DFT results

B3LYP-D4/C-PCM predicts that the oxidation of the Si-Si bond in the silicon cluster model SiH(SiH3)2-SiH3 by H2O2 in aqueous solution (1 additional explicit water molecule(s), etchant 1 mol/L, stepwise oxidation) (remark: this method missed its lab check) has a Gibbs free energy rise ΔG (25 °C, between the two barrier-defining points of ωB97M-V) of 147.3 kJ/mol.
B3LYP-D4/C-PCM gives In–P oxidation by Cl2(aq) in InP modeled as the In(OH)2(H2O)-PH2 cluster (multistep oxidation in 1 M etchant with 3 extra explicit solvent waters) (remark: this method missed its lab check; a lower path may exist; the metal has fewer neighbors than in many solids, so may react far more easily than its film; the metal may hold too few waters; ωB97M-V's barriers on metals are below measured ones) a Gibbs free energy rise ΔG (25 °C, between the two barrier-defining points of ωB97M-V) of 6.4 kJ/mol.
B3LYP-D4/C-PCM predicts that the aqueous cleavage of the Si-O bond of Si(OSiH3)(OH)2-OSiH3 (a cluster model of SiO2) by HF2⁻ (no further explicit waters, etchant at 1 mol/L, associative path) (remark: this method missed its lab check; with so few waters the barrier may be far off) has a Gibbs free energy rise ΔG (25 °C, between the two barrier-defining points of ωB97M-V) of 55.2 kJ/mol.
B3LYP-D4/C-PCM predicts that the aqueous cleavage of the Si-O bond of Si(CF3)(OH)2-OSiH3 (a cluster model of a low-k film or a silane's monolayer) by F⁻ (3 further explicit waters, etchant at 1 mol/L, associative path) (remark: this method missed its lab check) has a Gibbs free energy rise ΔG (25 °C, between the two barrier-defining points of ωB97M-V) of 63.8 kJ/mol.
B3LYP-D4/C-PCM predicts that the aqueous cleavage of the Si-O bond of Si(CH=CH2)(CH3)2-OSiH3 (a cluster model of a silylated oxide or low-k film) by F⁻ (1 M etchant, 3 more waters treated explicitly, associative channel) (remark: this method missed its lab check) has a Gibbs free energy rise ΔG (25 °C, between the two barrier-defining points of ωB97M-V) of 96.4 kJ/mol.
B3LYP-D4/C-PCM predicts that HF-induced Si–C bond scission in Si(OH)3–CH3 (low-k OSG cluster model) in water (1 M etchant, 6 more waters treated explicitly, associative channel) (remark: this method missed its lab check) has a Gibbs free energy rise ΔG (25 °C, between the two barrier-defining points of ωB97M-V) of 190.4 kJ/mol.
B3LYP-D4/C-PCM predicts that the aqueous-phase reaction of HF2⁻ with GeH2(GeH3)-GeH3 (Ge cluster model) that breaks the Ge-Ge bond (adduct-free direct pathway, 1 M etchant, 6 added explicit waters) (remark: this method missed its lab check; rough, as its top isn't a saddle; ωB97M-V's barriers for Ge and SiGe are far above those from measured etch rates) has a Gibbs free energy rise ΔG (25 °C, between the two barrier-defining points of ωB97M-V) of 160.1 kJ/mol.
B3LYP-D4/C-PCM predicts that the scission by HF(aq) with H3PO4(aq) of the Si–N bond in the Si(OH)F2-NHSiH3 cluster model of SiN_x (3 additional explicit water molecules, 1 M preassociated etchant, associative pathway) (remark: this method missed its lab check; ωB97M-V's Si-N barriers are far below those from measured etch rates) has a Gibbs free energy rise ΔG (25 °C, between the two barrier-defining points of ωB97M-V) of 38.4 kJ/mol.
B3LYP-D4/C-PCM gives silicon nitride Si-N scission by OH⁻ with N(CH3)4⁺ (aqueous, cluster model Si(NHSiH3)2(NH2)-NH2) (3 additional explicit water molecules, 1 M preassociated etchant, associative pathway) (remark: this method missed its lab check; ωB97M-V's Si-N barriers are far below those from measured etch rates) a Gibbs free energy rise ΔG (25 °C, between the two barrier-defining points of ωB97M-V) of 62.5 kJ/mol.
B3LYP-D4/C-PCM gives the aqueous HF + H3O⁺ etch step on an oxidized Sn nitride surface (cluster Sn(OH)3-NHSn(OH)3, Sn-N bond broken) (pathway with the new ligand coordinating to the metal first, 3 additional explicit waters, preformed etchant complex at 1 mol/L) (remark: this method missed its lab check; the metal has fewer neighbors than in many solids, so may react far more easily than its film; the metal may hold too few waters; ωB97M-V's barriers on metals are below measured ones; forms with a further bridge, which can be much lower, were left out) a Gibbs free energy rise ΔG (25 °C, between the two barrier-defining points of ωB97M-V) of 80.9 kJ/mol.
B3LYP-D4/C-PCM predicts that the oxidation of the Ge-Si bond in the SiGe cluster model Ge(SiH3)(OH)F-SiH3 by aqueous peracetic acid (multistep oxidation in 1 M etchant with 3 extra explicit solvent waters) (remark: this method missed its lab check; ωB97M-V's barriers for Ge and SiGe are far above those from measured etch rates) has a Gibbs free energy rise ΔG (25 °C, between the two barrier-defining points of ωB97M-V) of 62.6 kJ/mol.
B3LYP-D4/C-PCM predicts that Si–Si scission by aqueous HF/H3O⁺ in SiF3-SiH3 (Si cluster model) (3 additional explicit water molecules, 1 M preassociated etchant, associative pathway) (remark: this method missed its lab check) has a Gibbs free energy rise ΔG (25 °C, between the two barrier-defining points of ωB97M-V) of 160.9 kJ/mol.